Relaxed structures from a DFT study of interstitial H in amorphous In-Nb oxide (In:Nb = 5:1)

They can include metastable forms and reference structures, such as a clean host or a free molecule. Learned potentials proposed many of the starting structures, and made any amorphous part.

A periodic cell (HIn50Nb10O100, charge +1), relaxed in r2SCAN:
161
Lattice="12.9982 0 0 0 12.9982 0 0 0 12.9982" pbc="T T T"
O 5.604 12.254 0.098
In 11.305 12.488 0.245
O 10.255 1.298 0.388
O 2.294 8.96 0.413
In 0.821 7.42 0.568
O 4.299 3.889 0.741
In 8.409 4.137 0.783
O 8.118 12.293 0.839
Nb 3.764 12.671 0.789
Nb 6.84 0.544 1.113
In 5.533 5.776 1.122
O 6.517 7.67 1.188
O 2.18 0.406 1.324
In 11.076 8.989 1.305
In 1.09 2.11 1.354
O 1.582 5.6 1.367
In 5.234 9.395 1.398
O 10.54 10.97 1.386
O 11.906 6.949 1.521
O 9.024 8.561 1.634
O 4.869 1.075 1.671
O 7.539 2.422 1.747
In 12.115 4.885 1.664
O 12.428 0.505 1.84
O 3.805 11.054 1.836
O 0.782 10.873 1.875
In 8.575 10.708 2.07
In 10.883 2.001 2.201
O 10.089 4.109 2.207
O 7.345 5.33 2.299
O 12.645 3.093 2.399
In 4.298 2.92 2.575
In 2.283 9.613 2.566
O 1.195 7.821 2.79
O 6.64 10.166 2.784
O 3.972 8.246 2.878
O 2.333 2.74 3.037
O 4.498 5.26 2.964
In 8.141 7.277 2.986
O 6.988 0.278 3.089
In 2.654 6.301 3.067
In 0.169 12.223 3.326
O 11.309 9.079 3.396
In 12.29 7.347 3.658
In 7.704 2.122 3.9
O 9.832 1.865 3.968
O 12.128 5.283 4.039
O 8.824 11.408 4.081
O 5.659 2.873 4.159
In 6.262 5.06 4.178
O 9.714 6.61 4.308
In 10.095 4.488 4.367
O 6.607 7.176 4.355
In 6.557 11.712 4.402
O 1.924 12.911 4.428
In 5.122 8.526 4.642
O 2.017 10.292 4.601
O 11.556 11.967 4.575
In 1.65 2.075 4.835
O 4.705 10.511 4.807
In 10.509 10.195 4.887
O 12.616 1.439 5.037
O 8.068 4.044 4.993
O 2.22 5.525 4.955
O 4.822 0.012 5.121
In 9.794 0.044 5.093
H 1.81 9.615 5.265
Nb 3.299 11.815 5.315
O 0.335 7.554 5.455
O 8.629 9.023 5.63
O 7.854 0.889 5.753
In 5.065 1.88 5.944
In 0.221 5.358 5.878
O 5.488 5.018 6.107
O 3.065 2.124 6.348
In 9.908 7.411 6.289
O 0.691 3.429 6.352
O 10.975 3.726 6.37
In 3.601 5.809 6.421
O 4.214 7.813 6.439
O 6.883 11.133 6.421
O 11.511 9.147 6.547
Nb 11.953 2.054 6.622
O 9.818 11.046 6.759
O 10.396 1.014 6.94
O 2.989 11.617 7.035
In 7.276 4.508 7.052
O 11.595 6.306 7.084
Nb 8.04 9.984 7.18
O 8.669 6.04 7.318
Nb 0.219 8.053 7.277
O 1.55 9.306 7.428
O 6.214 2.586 7.486
In 8.394 1.52 7.665
O 1.267 6.526 7.819
O 6.776 8.692 8.045
O 0.042 1.565 8.086
In 1.86 2.821 8.05
O 3.296 4.609 8.056
O 9.456 8.506 8.126
In 10.419 4.887 8.204
O 8.733 3.495 8.32
In 4.739 8.469 8.326
Nb 10.834 10.182 8.297
O 11.987 11.561 8.648
O 12.215 8.689 8.81
In 2.204 10.571 8.912
O 8.825 10.824 8.877
In 4.842 3.542 8.965
O 6.398 5.212 9.11
In 8.036 7.22 9.058
O 3.408 1.954 9.241
O 1.12 4.007 9.614
In 2.188 5.747 9.6
O 4.068 9.912 9.591
O 1.806 12.4 9.588
O 8.445 1 9.669
O 3.893 7.143 9.76
In 12.788 0.035 9.977
O 11.357 4.424 10.012
O 9.186 5.734 10.005
O 4.747 12.758 10.087
O 6.184 2.663 10.275
In 7.835 4.036 10.267
O 10.605 9.926 10.301
In 6.605 0.56 10.499
Nb 2.959 0.701 10.606
O 11.594 1.586 10.669
O 1.449 9.53 10.732
O 7.095 11.479 10.771
O 1.269 1.4 10.945
O 4.011 4.418 10.879
O 6.975 7.478 10.858
In 12.379 8.891 10.857
Nb 8.925 10.891 10.883
In 5.412 6.076 10.954
In 12.904 3.183 11.079
In 5.053 11.014 11.2
O 11.429 7.084 11.313
In 9.678 1.536 11.392
Nb 10.58 5.501 11.498
O 9.833 12.35 11.534
O 1.671 6.593 11.561
In 3.175 8.289 11.571
O 9.153 3.54 11.793
O 12.723 11.902 11.849
O 3.013 11.873 12.107
O 3.849 1.353 12.173
In 5.291 2.947 12.187
O 8.686 9.617 12.183
O 4.895 9.338 12.334
O 6.975 1.506 12.402
O 6.602 4.738 12.388
O 11.732 4.465 12.608
In 2.668 4.89 12.643
O 1.257 3.365 12.724
O 4.185 6.548 12.683
In 7.989 7.747 12.694
In 1.209 10.74 12.716
O 9.212 6.032 12.853
O 12.608 9.1 12.904

A periodic cell (HIn50Nb10O100, charge +1), relaxed in HSE06:
161
Lattice="12.9982 0 0 0 12.9982 0 0 0 12.9982" pbc="T T T"
O 5.59 12.261 0.122
In 11.314 12.48 0.263
O 10.295 1.293 0.369
O 2.282 8.958 0.409
In 0.838 7.411 0.579
O 4.292 3.88 0.743
In 8.369 4.127 0.765
Nb 3.749 12.677 0.777
O 8.103 12.33 0.889
Nb 6.811 0.552 1.132
In 5.533 5.782 1.115
O 6.516 7.679 1.163
O 2.194 0.449 1.31
In 11.078 8.981 1.33
In 1.099 2.15 1.354
O 1.676 5.646 1.351
In 5.25 9.415 1.397
O 10.533 10.953 1.365
O 11.934 6.947 1.537
In 11.984 4.895 1.643
O 9.028 8.559 1.632
O 4.851 1.077 1.669
O 7.526 2.41 1.751
O 3.794 11.07 1.819
O 12.431 0.509 1.861
O 0.792 10.882 1.88
In 8.584 10.72 2.073
In 10.884 1.993 2.19
O 10.042 4.099 2.215
O 12.613 3.128 2.327
O 7.342 5.345 2.287
In 4.291 2.918 2.571
In 2.294 9.625 2.551
O 1.219 7.833 2.797
O 6.655 10.193 2.756
O 3.981 8.273 2.875
O 4.514 5.267 2.953
In 8.122 7.29 2.976
O 6.947 0.281 3.115
O 2.331 2.738 3.052
In 2.685 6.317 3.064
In 0.183 12.233 3.33
O 11.285 9.045 3.42
In 12.346 7.364 3.659
O 9.814 1.818 3.923
In 7.696 2.109 3.903
O 12.09 5.315 4.043
O 8.844 11.399 4.085
O 5.645 2.874 4.158
In 6.273 5.067 4.158
O 9.639 6.602 4.331
O 6.574 7.197 4.315
In 10.067 4.521 4.37
In 6.568 11.698 4.405
O 1.936 12.895 4.447
O 2.067 10.275 4.596
O 11.567 11.955 4.569
In 5.093 8.524 4.659
In 1.668 2.056 4.844
O 4.734 10.516 4.811
In 10.526 10.194 4.913
O 12.639 1.46 5.027
O 8.06 4.028 4.977
O 2.235 5.583 4.961
In 9.81 0.044 5.072
O 4.813 0.006 5.169
H 1.809 9.62 5.258
Nb 3.314 11.802 5.324
O 0.325 7.552 5.484
O 8.64 9.021 5.655
O 7.893 0.897 5.769
In 5.053 1.886 5.941
In 0.213 5.374 5.859
O 5.517 5.054 6.083
O 3.065 2.168 6.346
O 0.69 3.461 6.34
In 9.893 7.403 6.296
O 10.97 3.719 6.357
In 3.634 5.802 6.411
O 6.92 11.116 6.418
O 4.228 7.809 6.466
Nb 11.971 2.072 6.6
O 11.506 9.148 6.574
O 9.824 11.019 6.791
O 10.433 1.016 6.91
In 7.271 4.495 7.041
O 2.994 11.593 7.021
O 11.576 6.3 7.074
Nb 8.056 9.973 7.19
O 8.661 6.026 7.324
Nb 0.198 8.059 7.299
O 1.495 9.326 7.448
O 6.182 2.611 7.473
In 8.447 1.504 7.663
O 1.22 6.564 7.879
O 0.05 1.597 8.047
In 1.856 2.85 8.043
O 3.307 4.636 8.059
O 9.451 8.498 8.135
O 6.789 8.693 8.057
In 10.419 4.877 8.19
O 8.734 3.482 8.288
In 4.764 8.466 8.346
Nb 10.829 10.17 8.325
O 11.959 11.549 8.681
O 12.194 8.684 8.828
In 2.204 10.555 8.931
O 8.83 10.805 8.895
In 4.835 3.533 8.972
O 6.401 5.179 9.115
In 8.046 7.208 9.059
O 3.392 1.953 9.234
O 1.139 4.019 9.616
In 2.191 5.767 9.598
O 4.075 9.921 9.578
O 1.812 12.386 9.594
O 8.442 1.033 9.675
O 3.913 7.149 9.771
In 12.804 0.007 10.002
O 11.344 4.405 9.996
O 9.178 5.702 9.991
O 4.754 12.766 10.104
In 7.844 3.989 10.226
O 6.178 2.656 10.281
O 10.599 9.915 10.32
In 6.613 0.566 10.52
Nb 2.963 0.706 10.596
O 11.625 1.578 10.652
O 1.438 9.516 10.745
O 7.101 11.492 10.778
O 1.282 1.391 10.93
O 4.029 4.409 10.883
In 5.428 6.056 10.948
O 6.992 7.443 10.854
In 12.366 8.863 10.871
Nb 8.921 10.885 10.885
In 12.921 3.183 11.063
In 5.056 11.023 11.198
O 11.416 7.048 11.287
In 9.721 1.527 11.38
Nb 10.563 5.482 11.469
O 9.819 12.335 11.54
O 1.694 6.59 11.555
In 3.187 8.273 11.589
O 9.126 3.509 11.778
O 12.728 11.902 11.876
O 2.999 11.883 12.117
O 3.84 1.351 12.151
In 5.281 2.947 12.188
O 8.65 9.611 12.156
O 4.872 9.367 12.342
O 6.921 1.498 12.426
O 6.591 4.727 12.423
O 11.705 4.463 12.585
In 2.684 4.892 12.634
O 1.258 3.38 12.71
O 4.213 6.544 12.66
In 7.994 7.735 12.688
In 1.207 10.722 12.711
O 9.212 6.017 12.828
O 12.595 9.066 12.913

A periodic cell (HIn50Nb10O100, net moment 1 μB), relaxed in r2SCAN:
161
Lattice="12.9982 0 0 0 12.9982 0 0 0 12.9982" pbc="T T T"
O 5.627 12.277 0.089
In 11.336 12.503 0.255
O 10.296 1.32 0.381
O 2.301 8.977 0.395
In 0.835 7.428 0.556
O 4.309 3.887 0.745
In 8.404 4.149 0.775
O 8.164 12.326 0.802
Nb 3.778 12.698 0.796
Nb 6.866 0.549 1.111
In 5.533 5.778 1.126
O 6.537 7.663 1.181
In 11.079 8.986 1.3
O 2.195 0.422 1.352
In 1.099 2.127 1.383
O 1.603 5.605 1.358
In 5.263 9.411 1.4
O 10.564 10.974 1.375
O 11.916 6.951 1.514
O 9.028 8.572 1.624
O 4.892 1.095 1.669
O 7.554 2.428 1.741
In 12.087 4.895 1.658
O 3.833 11.081 1.808
O 12.446 0.524 1.855
O 0.77 10.886 1.851
In 8.604 10.745 2.055
In 10.892 2.005 2.212
O 10.078 4.113 2.193
O 7.338 5.331 2.299
O 12.64 3.118 2.4
In 4.299 2.922 2.589
In 2.293 9.641 2.56
O 1.201 7.834 2.748
O 6.681 10.224 2.711
O 4.002 8.263 2.781
O 4.496 5.244 2.961
In 2.671 6.313 3.038
In 8.076 7.329 2.983
O 7.026 0.267 3.072
O 2.333 2.761 3.061
In 0.223 12.239 3.335
O 11.3 9.061 3.394
In 12.336 7.361 3.65
In 7.697 2.124 3.894
O 9.826 1.875 3.965
O 12.076 5.299 4.038
O 8.841 11.412 4.081
O 5.661 2.86 4.171
In 6.259 5.06 4.18
In 10.056 4.519 4.345
O 9.634 6.623 4.307
O 6.531 7.184 4.335
In 6.531 11.689 4.392
O 2.2 10.312 4.519
O 11.568 11.988 4.548
O 1.896 12.954 4.48
In 4.949 8.44 4.682
In 1.685 2.053 4.87
H 2.871 7.155 4.877
In 10.537 10.211 4.878
O 4.836 10.447 4.897
O 12.6 1.476 5.04
O 8.062 4.045 4.999
O 2.185 5.419 4.954
O 4.782 12.943 5.014
In 9.794 0.051 5.087
Nb 3.228 11.657 5.294
O 0.34 7.474 5.458
O 8.619 9.056 5.633
O 7.848 0.911 5.743
In 5.079 1.751 5.923
In 0.112 5.323 5.916
O 5.477 5.011 6.103
In 9.872 7.426 6.273
O 3.111 2.192 6.367
O 0.701 3.425 6.372
O 11 3.751 6.378
In 3.59 5.77 6.443
O 11.549 9.157 6.531
O 6.958 11.254 6.469
Nb 11.953 2.058 6.631
O 4.279 7.743 6.577
O 9.861 11.055 6.752
O 10.383 1.031 6.936
In 7.249 4.505 7.055
O 11.535 6.324 7.09
O 2.992 11.555 7.063
Nb 8.057 10.036 7.181
O 8.625 6.061 7.317
Nb 0.241 8.052 7.264
O 6.2 2.553 7.466
O 1.611 9.204 7.528
In 8.373 1.526 7.66
O 1.207 6.466 7.818
O 0.056 1.549 8.085
In 1.865 2.821 8.068
O 3.29 4.612 8.095
O 9.478 8.521 8.121
O 6.804 8.766 8.088
In 10.387 4.901 8.204
O 8.716 3.504 8.313
Nb 10.866 10.178 8.288
In 4.777 8.489 8.402
O 12.019 11.559 8.642
O 12.221 8.677 8.8
In 2.242 10.59 8.895
O 8.875 10.855 8.875
In 4.842 3.514 8.953
O 6.377 5.194 9.109
In 8.049 7.255 9.055
O 3.407 1.943 9.252
O 1.123 4.003 9.638
In 2.165 5.763 9.602
O 1.814 12.401 9.608
O 8.457 1.006 9.664
O 4.072 9.909 9.668
O 3.888 7.141 9.789
In 12.796 0.041 9.971
O 11.349 4.425 9.999
O 9.178 5.744 9.996
O 4.762 12.766 10.101
O 6.19 2.657 10.271
In 7.827 4.044 10.271
O 10.636 9.933 10.299
In 6.623 0.562 10.505
Nb 2.961 0.693 10.623
O 11.597 1.596 10.654
O 1.455 9.547 10.733
In 12.403 8.885 10.845
O 7.123 11.483 10.764
O 4.022 4.396 10.893
O 6.971 7.472 10.85
Nb 8.958 10.903 10.874
O 1.274 1.404 10.957
In 5.408 6.063 10.952
In 12.907 3.18 11.095
In 5.081 11.032 11.232
O 11.435 7.081 11.293
In 9.686 1.542 11.393
Nb 10.585 5.5 11.482
O 9.864 12.36 11.531
O 1.671 6.599 11.562
In 3.194 8.314 11.567
O 9.16 3.548 11.783
O 12.739 11.924 11.848
O 3.023 11.894 12.111
O 3.852 1.361 12.185
In 5.298 2.944 12.189
O 8.708 9.613 12.158
O 4.929 9.341 12.343
O 7 1.523 12.396
O 6.613 4.736 12.381
O 11.737 4.469 12.598
In 2.679 4.884 12.636
O 1.26 3.365 12.739
O 4.192 6.548 12.683
In 7.998 7.754 12.686
In 1.218 10.746 12.703
O 9.219 6.037 12.837
O 12.606 9.097 12.895

A periodic cell (HIn50Nb10O100, net moment 1 μB), relaxed in HSE06:
161
Lattice="12.9982 0 0 0 12.9982 0 0 0 12.9982" pbc="T T T"
O 5.641 12.24 0.097
O 10.413 1.359 0.318
In 11.353 12.509 0.286
O 2.31 8.983 0.386
In 0.857 7.448 0.557
O 4.303 3.826 0.712
In 8.365 4.071 0.656
Nb 3.777 12.684 0.743
O 8.168 12.339 0.833
Nb 6.839 0.532 1.106
In 5.637 5.701 1.08
O 6.553 7.602 1.123
O 2.232 0.425 1.337
In 5.296 9.392 1.332
In 1.122 2.132 1.394
O 1.659 5.655 1.362
In 11.124 9.019 1.37
O 10.602 11.015 1.451
O 4.888 1.075 1.624
In 12.102 4.912 1.602
O 11.996 6.965 1.555
O 9.096 8.6 1.561
O 7.523 2.396 1.699
O 3.884 11.07 1.755
O 12.489 0.556 1.88
O 0.802 10.899 1.876
O 10.07 4.08 1.967
In 8.623 10.8 2.085
In 10.935 2.045 2.178
O 12.669 3.174 2.403
O 7.485 5.319 2.354
In 2.346 9.704 2.543
In 4.312 2.891 2.557
O 6.846 9.853 2.679
O 1.289 7.881 2.797
O 4.047 8.317 2.782
O 4.566 5.213 2.868
In 2.885 6.462 2.855
In 7.773 7.831 3.013
O 6.978 0.225 3.068
O 2.36 2.709 3.076
In 0.211 12.244 3.333
O 11.403 9.064 3.452
In 9.524 5.029 3.725
In 12.462 7.378 3.679
O 9.769 1.71 3.794
In 7.705 2.117 3.838
O 11.684 5.401 3.966
O 5.679 2.868 4.123
In 6.261 5.116 4.137
O 8.843 11.404 4.134
O 9.319 6.98 4.273
O 6.325 7.229 4.345
O 2.585 10.197 4.541
O 1.91 12.866 4.507
O 11.604 11.922 4.569
In 4.906 8.662 4.711
In 6.698 11.992 4.739
In 1.654 2.005 4.852
O 8.067 4.072 4.923
O 2.553 5.98 4.876
In 10.537 10.174 4.92
O 5.086 10.647 4.919
In 9.893 0.057 5.016
O 12.599 1.441 5.07
O 4.798 0.067 5.155
H 1.754 6.512 5.159
Nb 3.339 11.706 5.319
O 0.372 7.055 5.537
O 7.88 0.849 5.679
O 8.472 9.146 5.734
In 5.024 1.941 5.914
In 12.506 5.066 5.856
O 5.505 4.931 6.065
O 0.723 3.48 6.248
O 3.058 2.232 6.342
In 9.737 7.466 6.3
In 3.784 5.886 6.52
O 11.494 9.025 6.496
O 4.246 7.891 6.58
Nb 11.998 1.936 6.716
O 11.147 3.624 6.758
O 9.904 10.984 6.799
O 7 11.423 6.787
O 10.394 0.958 6.915
In 7.275 4.482 7.023
O 11.367 6.315 7.123
O 3.063 11.489 7.053
O 8.537 6.088 7.347
Nb 0.167 7.962 7.308
Nb 8.051 10.079 7.304
O 1.374 9.29 7.404
O 6.219 2.558 7.458
In 8.373 1.473 7.624
O 0.189 1.476 8.049
In 1.87 2.906 8
O 3.303 4.669 8.071
O 1.115 6.651 8.165
O 9.437 8.541 8.178
O 6.807 8.817 8.208
O 8.693 3.466 8.272
In 10.331 4.885 8.29
Nb 10.882 10.145 8.322
In 4.799 8.527 8.441
O 12.064 11.496 8.654
O 12.147 8.619 8.815
In 2.18 10.531 8.837
O 8.961 10.897 8.921
In 4.837 3.52 8.963
O 6.36 5.159 9.124
In 8.043 7.247 9.107
O 3.389 1.952 9.214
O 8.469 1.006 9.638
O 1.149 3.988 9.619
O 1.848 12.353 9.588
In 2.217 5.734 9.683
O 4.002 9.915 9.668
O 3.935 7.149 9.806
O 11.364 4.392 10.027
O 9.181 5.697 9.989
In 12.847 12.969 10.002
O 4.784 12.761 10.085
In 7.816 3.986 10.219
O 6.171 2.626 10.263
O 10.666 9.945 10.328
In 6.649 0.544 10.49
O 11.657 1.573 10.543
Nb 2.978 0.676 10.553
O 1.413 9.521 10.713
O 7.142 11.475 10.756
O 4.009 4.409 10.878
O 7.023 7.405 10.911
In 12.389 8.833 10.857
Nb 8.979 10.911 10.892
O 1.312 1.362 10.953
In 5.424 6.058 10.966
In 12.956 3.146 11.075
In 5.083 11.03 11.199
In 9.774 1.515 11.327
O 11.434 7.04 11.304
Nb 10.606 5.46 11.477
O 1.71 6.602 11.604
In 3.194 8.31 11.554
O 9.877 12.356 11.569
O 9.152 3.48 11.71
O 12.76 11.942 11.893
O 3.853 1.299 12.135
O 8.698 9.599 12.103
O 3.02 11.866 12.099
In 5.272 2.887 12.166
O 4.922 9.339 12.299
O 6.948 1.479 12.393
O 6.614 4.661 12.392
O 11.773 4.452 12.575
O 1.276 3.357 12.744
In 2.704 4.88 12.668
O 4.234 6.514 12.712
In 8.098 7.729 12.718
In 1.221 10.724 12.684
O 9.233 5.969 12.789
O 12.602 9.098 12.909

A periodic cell (HIn50Nb10O100, charge -1), relaxed in r2SCAN:
161
Lattice="12.9982 0 0 0 12.9982 0 0 0 12.9982" pbc="T T T"
O 5.648 12.289 0.078
In 11.361 12.513 0.254
O 10.322 1.328 0.38
O 2.297 8.99 0.383
In 0.87 7.421 0.602
O 4.297 3.889 0.723
In 8.386 4.163 0.783
O 8.198 12.363 0.804
Nb 3.781 12.727 0.773
Nb 6.872 0.557 1.108
In 5.504 5.818 1.154
O 6.559 7.678 1.173
O 2.18 0.419 1.311
In 11.097 8.981 1.305
In 1.082 2.118 1.394
O 1.576 5.57 1.412
In 5.298 9.46 1.38
O 10.588 10.973 1.359
O 11.937 6.957 1.533
O 9.046 8.58 1.635
O 4.893 1.117 1.65
O 7.552 2.43 1.743
In 12.091 4.896 1.67
O 0.788 10.875 1.843
O 3.841 11.139 1.791
O 12.45 0.514 1.879
In 8.634 10.769 2.049
In 10.889 2 2.225
O 10.069 4.11 2.19
O 7.317 5.341 2.302
O 12.632 3.116 2.424
In 2.334 9.632 2.547
In 4.301 2.936 2.577
O 4.058 8.369 2.677
O 6.716 10.267 2.686
O 1.249 7.809 2.788
O 4.477 5.195 2.946
O 2.333 2.748 3.035
In 8.049 7.359 2.991
O 7.013 0.26 3.068
In 2.579 6.172 3.204
O 11.332 9.067 3.398
In 0.271 12.221 3.353
In 12.366 7.37 3.668
In 7.676 2.119 3.902
O 9.806 1.864 3.961
O 12.041 5.306 4.03
O 8.864 11.411 4.08
O 5.649 2.853 4.174
In 6.227 5.083 4.189
In 10.026 4.529 4.339
O 9.608 6.629 4.307
O 6.502 7.205 4.326
In 6.505 11.668 4.379
O 1.907 0.032 4.486
O 2.121 10.398 4.471
H 3.487 7.032 4.649
O 11.59 11.991 4.554
In 4.831 8.391 4.677
In 1.663 2.156 4.877
In 10.557 10.214 4.879
O 4.783 10.432 4.866
O 8.038 4.048 4.994
O 2.064 5.125 4.995
O 4.786 12.946 5.022
In 9.797 0.049 5.089
O 12.586 1.491 5.056
Nb 3.212 11.686 5.277
O 0.395 7.421 5.467
O 8.623 9.05 5.631
O 7.847 0.907 5.742
In 5.044 1.769 5.923
In 0.098 5.271 5.896
O 5.436 5.015 6.107
In 9.881 7.421 6.268
O 3.08 2.192 6.385
O 10.955 3.714 6.379
In 3.504 5.805 6.356
O 6.955 11.233 6.446
O 0.613 3.384 6.486
O 11.544 9.121 6.515
Nb 11.94 2.033 6.659
O 4.255 7.748 6.667
O 9.872 11.038 6.755
O 10.362 1.003 6.958
In 7.221 4.524 7.045
O 2.978 11.574 7.045
O 11.539 6.293 7.074
Nb 8.063 10.029 7.172
O 8.621 6.061 7.311
Nb 0.252 8.032 7.266
O 6.187 2.559 7.459
O 1.567 9.249 7.493
In 8.358 1.536 7.653
O 1.209 6.502 7.894
O 0.038 1.492 8.122
In 1.855 2.816 8.099
O 3.276 4.638 8.064
O 9.485 8.509 8.122
O 6.828 8.782 8.117
In 10.379 4.885 8.192
O 8.691 3.512 8.306
Nb 10.87 10.154 8.291
In 4.802 8.479 8.445
O 12.024 11.533 8.647
O 12.212 8.654 8.8
In 4.829 3.551 8.929
In 2.249 10.587 8.877
O 8.887 10.85 8.874
O 6.378 5.214 9.113
In 8.052 7.248 9.056
O 3.42 1.951 9.248
In 2.208 5.749 9.629
O 1.823 12.397 9.598
O 8.455 1.03 9.666
O 1.128 4.008 9.664
O 4.079 9.931 9.661
O 3.897 7.157 9.845
In 12.799 0.045 9.95
O 11.338 4.405 9.996
O 9.176 5.735 9.992
O 4.775 12.776 10.08
O 6.171 2.675 10.256
In 7.819 4.043 10.267
O 10.639 9.918 10.307
In 6.622 0.58 10.505
Nb 2.965 0.688 10.607
O 11.602 1.588 10.678
O 1.459 9.542 10.718
In 12.417 8.86 10.844
O 7.136 11.498 10.756
O 1.285 1.408 10.941
O 4.002 4.421 10.879
O 6.985 7.475 10.857
Nb 8.967 10.905 10.871
In 5.417 6.069 10.977
In 12.908 3.175 11.106
In 5.088 11.045 11.218
O 11.425 7.068 11.282
In 9.685 1.545 11.401
Nb 10.582 5.485 11.479
O 9.875 12.364 11.525
O 1.665 6.589 11.6
In 3.198 8.319 11.583
O 9.152 3.551 11.786
O 12.754 11.935 11.839
O 3.036 11.899 12.086
O 3.864 1.365 12.164
In 5.292 2.958 12.176
O 8.702 9.63 12.167
O 4.943 9.356 12.328
O 7.003 1.542 12.39
O 6.608 4.745 12.38
O 11.736 4.468 12.607
O 1.254 3.354 12.749
In 2.665 4.887 12.668
O 4.186 6.553 12.696
In 8.018 7.76 12.69
In 1.223 10.749 12.697
O 9.225 6.035 12.838
O 12.618 9.079 12.893

A periodic cell (HIn50Nb10O100, charge -1), relaxed in HSE06:
161
Lattice="12.9982 0 0 0 12.9982 0 0 0 12.9982" pbc="T T T"
O 5.634 12.303 0.092
In 11.37 12.505 0.265
O 10.349 1.318 0.365
O 2.289 8.99 0.379
In 0.892 7.416 0.621
O 4.286 3.875 0.72
In 8.351 4.149 0.765
Nb 3.767 12.74 0.755
O 8.175 12.389 0.851
Nb 6.843 0.563 1.123
In 5.514 5.819 1.141
O 6.567 7.684 1.151
O 2.192 0.471 1.287
In 11.108 8.982 1.339
O 10.579 10.964 1.344
In 1.091 2.162 1.394
O 1.676 5.617 1.405
In 5.312 9.477 1.37
O 4.876 1.121 1.647
O 11.97 6.957 1.556
O 9.058 8.58 1.636
O 7.538 2.421 1.746
In 11.967 4.912 1.654
O 0.799 10.883 1.845
O 3.825 11.165 1.763
O 12.452 0.519 1.892
In 8.639 10.779 2.059
In 10.889 1.993 2.211
O 10.025 4.104 2.199
O 7.321 5.351 2.289
O 12.6 3.15 2.352
In 2.35 9.65 2.536
In 4.292 2.937 2.576
O 4.077 8.414 2.671
O 6.721 10.287 2.67
O 1.277 7.823 2.801
O 4.501 5.189 2.927
In 8.047 7.358 2.972
O 6.976 0.264 3.088
O 2.328 2.741 3.061
In 2.618 6.191 3.202
In 0.264 12.223 3.347
O 11.323 9.043 3.429
In 12.421 7.386 3.68
O 9.789 1.816 3.915
In 7.669 2.108 3.902
O 12.007 5.333 4.032
O 8.882 11.401 4.088
O 5.638 2.851 4.174
In 6.236 5.093 4.171
In 9.998 4.563 4.338
O 9.554 6.628 4.33
O 6.498 7.217 4.289
In 6.509 11.669 4.387
O 2.18 10.376 4.472
O 1.905 12.989 4.49
H 3.577 7.01 4.619
O 11.594 11.976 4.553
In 4.848 8.408 4.669
In 1.672 2.094 4.883
In 10.567 10.209 4.91
O 4.811 10.438 4.878
O 8.034 4.037 4.978
O 2.074 5.209 5.012
In 9.809 0.049 5.069
O 12.6 1.496 5.056
O 4.78 12.941 5.064
Nb 3.229 11.665 5.287
O 0.376 7.419 5.507
O 8.631 9.044 5.66
O 7.879 0.914 5.753
In 5.031 1.776 5.921
In 0.093 5.275 5.87
O 5.466 5.048 6.086
In 9.873 7.414 6.284
O 3.072 2.199 6.38
O 10.956 3.698 6.379
In 3.543 5.816 6.353
O 6.986 11.21 6.445
O 0.615 3.4 6.464
O 11.525 9.115 6.548
Nb 11.953 2.041 6.647
O 4.247 7.767 6.667
O 9.87 11.011 6.79
O 10.39 1.001 6.931
In 7.22 4.512 7.035
O 2.982 11.54 7.036
O 11.526 6.275 7.068
Nb 8.071 10.013 7.184
O 8.619 6.046 7.318
Nb 0.226 8.034 7.297
O 6.161 2.579 7.446
O 1.487 9.289 7.506
In 8.397 1.522 7.65
O 1.175 6.565 7.986
O 0.039 1.513 8.097
In 1.851 2.841 8.085
O 3.287 4.657 8.059
O 9.473 8.501 8.137
O 6.83 8.771 8.121
In 10.381 4.871 8.183
O 8.692 3.498 8.276
Nb 10.857 10.145 8.323
In 4.81 8.48 8.444
O 11.989 11.526 8.678
O 12.179 8.653 8.823
In 4.822 3.543 8.936
In 2.248 10.579 8.885
O 8.881 10.828 8.896
O 6.382 5.182 9.115
In 8.057 7.232 9.056
O 3.403 1.953 9.238
In 2.222 5.757 9.636
O 4.083 9.94 9.639
O 1.827 12.39 9.597
O 8.447 1.063 9.671
O 1.141 4.016 9.657
O 3.921 7.165 9.852
In 12.814 0.029 9.959
O 11.326 4.388 9.987
O 9.169 5.704 9.98
O 4.779 12.787 10.09
In 7.827 3.999 10.228
O 6.163 2.67 10.263
O 10.627 9.913 10.331
In 6.627 0.586 10.527
Nb 2.967 0.695 10.595
O 11.631 1.583 10.668
O 1.447 9.531 10.73
O 7.135 11.512 10.766
O 1.298 1.403 10.928
O 4.013 4.424 10.876
O 7.006 7.44 10.854
In 12.403 8.839 10.86
Nb 8.957 10.901 10.876
In 5.431 6.055 10.97
In 12.926 3.179 11.092
In 5.082 11.055 11.208
O 11.411 7.036 11.262
In 9.724 1.537 11.388
Nb 10.567 5.47 11.454
O 9.853 12.353 11.531
O 1.693 6.586 11.601
In 3.205 8.303 11.596
O 9.126 3.521 11.772
O 12.758 11.936 11.859
O 3.858 1.365 12.137
O 8.662 9.625 12.146
O 3.021 11.914 12.085
In 5.283 2.959 12.177
O 4.92 9.385 12.329
O 6.954 1.538 12.412
O 6.594 4.737 12.413
O 11.709 4.47 12.59
O 1.254 3.377 12.736
In 2.682 4.894 12.667
O 4.218 6.551 12.678
In 8.028 7.747 12.683
In 1.223 10.736 12.689
O 9.224 6.018 12.819
O 12.607 9.049 12.905
